Computed values

amorphous In-Ga-Zn-O (In:Ga:Zn = 10:1:1), O atom (bonded to 3 In and 1 Ga; 2.52 Å from the defect) at an O vacancy holding two H (charge 0; as two H on metals; the missing O was bonded to 2 In and 1 Ga; nearest metals In at 1.8 Å, In at 2.1 Å, Ga at 2.9 Å, In at 3.2 Å and In at 3.5 Å) by LAK on r2SCAN geometries (remark: such values missed their lab check; a learned potential made the glass) → ¹⁷O NMR quadrupolar coupling parameter C_Q -3.10 MHz
the reaction RhCl(CO)2* → Rh(CO)2* + Cl* on Rh(211) precovered with 7.5 CH3 per nm², 1.07 nm² cell by rev-vdW-DF2 (remark: this method missed its lab check on clean surfaces' barriers; the layer rearranges into a higher form than its reference, and a lower one may exist; the barrier may be too high, as the path starts above the reactants' lowest state; the saddle has no imaginary mode on a rigid slab) → ETS − EIS, with the adsorbed reactant as initial state 0.33 eV
S_O near the interface of monolayer MoS2 capped with amorphous HfO2, 1.4 Å into the amorphous HfO2 from interface 2, at a site bonded to 3 Hf, Fermi level at the VBM of monolayer MoS2, against orthorhombic S8 and O2 molecules by HISS (remark: one site in one model; a nearby site is lower; a lower state of another sort isn't counted; includes a wider rearrangement of the stack; not checked against measurements) → formation energy (q = +3) -1.72 eV
aluminum nitride, Al-site W, charge state +1, 2 unpaired electrons by r2SCAN + T-matrix (remark: not checked against measurements; the defect's scattering is probably a little low; a charged defect's resonance can depend on the cell's size; leaves out scattering by the defect's spin or reorientation) → first (lowest) phonon-scattering resonance frequency, from phase shifts, whether sharp or broad 2.3 THz
In2O3 in the amorphous phase, In atom (bonded to 5 O; to 6 O without the defect; 2.36 Å from the defect) at an O vacancy holding two H (charge +2; as one H on metal and a hydroxyl; the missing O was bonded to 4 In; nearest metals In at 2.1 Å, In at 2.1 Å, In at 2.4 Å, In at 2.6 Å and In at 3.5 Å) by r2SCAN (remark: such values missed their lab check, which had only other elements; a learned potential made the glass) → quadrupole coupling constant C_Q of ¹¹⁵In 128 MHz, asymmetry parameter η of the electric field gradient tensor 0.62
Ge(100)-p(2×2) (clean, buckled dimers), band of the antisymmetric C-H stretch of CH2 bonded to C and N (the higher in wavenumber of 2 such; 2 modes per cell) at the reacting site after the step Hf(NEtMe)4 → Hf(NEtMe)3* + NEtMe*, lateral cell size 1.3 nm² by PBEsol (remark: not checked against measurements; another conformer than in r2SCAN+rVV10; the product may have lower forms; rough, from few k-points) → total in-plane IR intensity per cell (both components added) 6.3 km/mol
4H-SiC (space group P63mc), F on C's site next to vanadium (V, which isn't a vacancy) on Si's site, 4H polytype, charge +3, spin 1/2, on the quasi-cubic site of C and the quasi-cubic site of Si, about C1 symmetry, nucleus: V with 4 C at 1.89 to 2.18 Å and 3 Si at 2.56 to 2.62 Å, part of the defect and with the most spin by HSE06 (remark: not checked against measurements) → ⁵¹V nuclear quadrupole coupling constant (NQCC) -10.0 MHz, ηQ 0.74
HfZrO4 (space group Pc), Cr on Hf's site, net spin 1 μB at charge +1 and 2 μB at charge 0 by DD-r2SCAN (remark: the host also self-traps holes; from an extrapolated curve; such barriers missed their lab check, and real ones can be far lower) → classical thermal barrier for hole capture from the 1D configuration-coordinate model, starting charge state 0 0.00 eV
alpha-Al2O3 (space group R-3c), Nb on Al's site, net spin 1 μB at charge +1 and 2 μB at charge 0 by HISS (remark: such values missed their lab check) → free-to-bound emission linewidth at 0 K (electron capture in charge state +1) 0.77 eV, spectral width of the emission at T = 0 K (h⁺ capture, initial q = 0) 0.73 eV
silicon, complex formed by substitutional Ge and Cu at an interstitial site, spin state with total moment 0 μB for defect charge +1 and 1 μB for defect charge 0 by HSE06 + one-dimensional multiphonon theory (remark: depends on the cell's size; from an extrapolated curve; other routes probably dominate; such values missed their lab check badly, and real capture can be far faster) → electron-capture cross section of the +1 charge state at 300 K, direct multiphonon process 6.4e-15 cm², electron-capture cross section of the +1 charge state at 150 K, direct multiphonon process 8.7e-15 cm², electron-capture cross section of the +1 charge state at 450 K, direct multiphonon process 6.1e-15 cm², electron capture coefficient Cn at 300 K by direct multiphonon capture, initial charge state +1 1.3e-07 cm³/s, activation energy of the electron capture cross-section near 300 K, charge state +1 -0.01 eV
SiH2(NEt2)2 adsorbed on a free monolayer of WS2, undissociated, 0.72 molecules/nm² by RPBE-D3//r2SCAN+rVV10 (remark: not checked against measurements) → energy of adsorption, negative when adsorption is favorable -0.79 eV
indium gallium oxide (amorphous, 2 In per 1 Ga), O atom (bonded to 2 In and 1 Ga; 3.05 Å from the defect) at an O vacancy holding two H (charge 0; as two H on metals; the missing O was bonded to 1 In and 2 Ga; nearest metals Ga at 2.0 Å, Ga at 2.1 Å, In at 2.4 Å, In at 2.9 Å and Ga at 3.6 Å) by r2SCAN (remark: not checked against measurements; a learned potential made the glass; with the core hole its sign may differ) → ΔEB(O 1s, initial state) with respect to the pristine-film O average 0.09 eV, initial-state O 1s core-level shift (CLS) from the same atom's binding energy in the pristine structure 0.08 eV
alpha-quartz silica (space group P3_221, #154), complex formed by Si-site C and Na at an interstitial site, charge 0, spin 1/2, about C1 symmetry, nucleus: Si with 4 O at 1.61 to 1.62 Å, 2.9 Å from the atom with the most spin by PBEsol on HSE06 geometries → site spin magnetisation (Voronoi-cell integration) 0.023 electrons
reaction Co(CO)3(NO)(g) → Co(s) + 3 CO(g) + NO(g) by ωB97M-V with measured sublimation enthalpies (remark: this method missed its lab check) → reaction enthalpy at 298 K 0.49 eV
MoBr4/SiH2I2 thermal ALD process for MoSi2 on Si-terminated hexagonal MoSi2(10-11), doses: 10 Pa for 2 s then 100 Pa for 10 s, with 5 s purges by a mean-field microkinetic model on r2SCAN+rVV10//rev-vdW-DF2 (worse than guessing on published processes) (remark: this model missed its lab check; growth from the precursor alone may be false; some by-products' volatility is assumed; saturation is unsure, as dense layers rebuild the surface; a dose's limit may be the assumed depth at some temperatures) → T_low of the atomic layer deposition window, scanned from 50 to 400 °C 375 °C
amorphous Ru50Ta50 with one Ru atom replaced by Ta, mean of the per-site values by r2SCAN (remark: this method missed its lab check; a learned potential made the glass; only 1 site gave a value; sites were chosen for an easy hop of the host's atom) → difference in vacancy-mediated diffusion activation energy from Ru self-diffusion, taken as barrier difference less vacancy binding energy -0.32 eV
clean (001)-oriented monoclinic HfO2 surface, Si atom (bonded to 3 Cl and Si) of intact adsorbed Si2Cl6, at a coverage of 0.95/nm² by r2SCAN ΔSCF on r2SCAN+rVV10 geometries (remark: not checked against measurements; the surface is metastable, as it has a lower form; at best metastable, as a reacted form is lower) → Si 2p3/2 core-level shift (CLS) from the line of Si with bonds to 3 Cl and to Si in gas-phase Si2Cl6 -1.73 eV, initial-state contribution to the Si 2p3/2 core-level shift relative to Si bonded to 3 Cl and Si in gas-phase Si2Cl6 -0.58 eV, Si 2p3/2 BE shift due to final-state effects (ref. Si bound to 3 Cl and Si in Si2Cl6 vapour) -1.15 eV
a single Ta adatom on Al(111) under 1.5% of biaxial compression by r2SCAN+rVV10 (remark: not checked against measurements) → adatom migration barrier for hopping in the most favourable direction 0.149 eV
reaction NiCp(NO)(g) → Ni(s) + 13/4 C(s) + 1/2 CO2(g) + 1/2 N2(g) + 5/4 CH4(g) by optB88-vdW//rev-vdW-DF2 (remark: this method missed its lab check, putting depositions too far uphill) → electronic energy change of the reaction, ΔE -4.29 eV, reaction Gibbs energy at 200 °C with all gaseous species at partial pressures of 1 bar -5.02 eV, reaction Gibbs energy at 300 °C with all gaseous species at partial pressures of 1 bar -5.16 eV, reaction Gibbs energy at 400 °C with all gaseous species at partial pressures of 1 bar -5.29 eV
AlH(CH2CHCH2) adsorbed on the Al-terminated Ni2Al3(10-11) surface by rev-vdW-DF2 → net charge of the adsorbed species by Bader analysis -1.56 e, adsorption-induced work function shift Δφ for a surface area of 1.21 nm² per adsorbate 0.17 eV, highest adsorbate normal-mode frequency (harmonic approximation) 3018 cm^-1
Si2Cl6 decomposition (Si2Cl6* → 2 SiCl3*) on Si-terminated Mo3Si(110) predosed with 3.0 PF3 per nm², simulation cell of 1.35 nm² in the surface plane by rev-vdW-DF2 (remark: this method missed its lab check on clean surfaces' barriers; the layer rearranges into a higher form than its reference, and a lower one may exist; only an estimate, as no saddle converged) → ETS − EIS, with the adsorbed reactant as initial state 0.61 eV
indium gallium oxide (amorphous, 3 In per 1 Ga), Ga atom (bonded to 4 O; 3.82 Å from the defect) at an O vacancy with one H 2.3 Å away (charge -1; as H on metal; the missing O was bonded to 4 In; the metals nearest to the vacant site are Ga at 1.6 Å, In at 2.2 Å, In at 2.3 Å, In at 2.6 Å and In at 3.7 Å) by HSE06 on r2SCAN geometries (remark: such values missed their lab check; a learned potential made the glass; it may ionize in a larger cell; metals trap two of the electrons, and in HSE06 such forms are almost never as stable as charge +1) → ⁷¹Ga quadrupolar coupling constant C_Q 26.0 MHz
zinc oxide, complex formed by Zn-site Ag and Zn-site Al, charge +1, C1 symmetry, local vibrational mode: the 3rd highest of 8 by PBEsol at r2SCAN's lattice (remark: its lab check passed, but had no case like this) → harmonic frequency ω 652 cm^-1
diffusion of the pair of substitutional Ru and a vacancy on Cu sites along the (211) twin boundary in θ-CuAl2 by r2SCAN (remark: not checked against measurements) → defect formation energy at the boundary minus that of the same defect in bulk CuAl2 -0.73 eV
Ce-doped In2O3 (Ia-3, 6.25% of In sites substituted, 1.9×10²¹ cm⁻³), periodic supercell, dopant charge state q = 0, site next to 6 O, undoped r2SCAN cell parameters, site point group 2, SOC not included by LAK on r2SCAN geometries (remark: the same calculation in HSE06 missed its lab check; another form is close in energy, and other methods may prefer it; dopant states pin the Fermi level, so the carrier count is an estimate) → calculated Eg(doped) − Eg(undoped), taken between host-like band edges 0.293 eV
gas-phase ligand exchange Ir(hfac)(CO)2 + Zn(C2H5)2 → Ir(C2H5)(CO)2 + Zn(C2H5)(hfac), hfac: hexafluoroacetylacetonate by PW6B95-D3(BJ)//ωB97X-D3(BJ) (remark: not checked against measurements) → ΔrH(298 K) 8.1 kJ/mol
bare Ru(0001), band of the antisymmetric W-F stretch of F bonded to Ru and W (the higher in wavenumber of 2 such; one mode per cell) at the reacting site before the step WF5* → WF4* + F* (earlier: WF6 dissociates at its bond to F), 1.0 nm² cell by rev-vdW-DF2 → average length of the bonds undergoing the stretching vibration 1.996 Å
low-density amorphous InGaZnO4 (5.53 g/cm³), O atom (bonded to 2 In and 2 Ga; 2.74 Å from the defect) at an O vacancy with one H 3.2 Å away (charge -1; as H on metal; the missing O was bonded to 3 In and 1 Ga; the metals nearest to the vacant site are Zn at 1.4 Å, In at 1.8 Å, In at 2.3 Å, Ga at 3.0 Å and Ga at 3.5 Å) by r2SCAN (remark: such values missed their lab check; a learned potential made the glass; metals trap two of the electrons, and in HSE06 such forms are almost never as stable as charge +1; includes a lasting rearrangement of the glass; the sign means little, as η is near 1) → ¹⁷O NMR quadrupolar coupling parameter C_Q -3.20 MHz, asymmetry parameter η of the electric field gradient tensor 0.97
diffusion of the pair of substitutional Si and a vacancy on Ru sites along the Σ5 (210)[001] symmetric tilt grain boundary in CsCl-type RuAl by r2SCAN (remark: not checked against measurements) → migration energy along [001] 2.51 eV
adsorbed HCOO on the iridium (211) surface already bearing 1.6 methylcyclopentadienyl groups per square nanometer, simulation cell of 1.82 nm² in the surface plane by optB88-vdW//rev-vdW-DF2 (remark: the same calculation in rev-vdW-DF2 missed its lab check on clean surfaces; the clean surface's cell may differ in width) → ΔE_ads relative to the clean surface (positive = weaker adsorption) -0.03 eV
SiH2Cl2* → SiHCl2* + H* step on a NiSi(111) slab with Ni/Si termination and 1.9 Me-amd per nm² already adsorbed, 1.54 nm² cell, Me-amd: N,N'-dimethylacetamidinate by rev-vdW-DF2 (remark: not checked against measurements; an adsorbed state may be short-lived; the layer rearranges into a higher form than its reference, and a lower one may exist; the search may have missed a lower arrangement of the layer) → reaction energy for separately adsorbed reactants and products -1.15 eV
fluorinated monoclinic ZrO2(-111), with 18.0 F per nm², ligand transfer F* + TiCl4 → Cl* + TiFCl3, which hands Cl to a top Zr atom (originally bonded to 5 F and 3 O; already with 2 Cl in place of as many F), 1.33 nm² cell by r2SCAN+rVV10 (remark: other bonds change too; the ligand ends on another atom; the starting surface has a lower form; the surface is metastable, as it has a lower form) → Cl-Zr separation in the product between the intended bonding partners 4.66 Å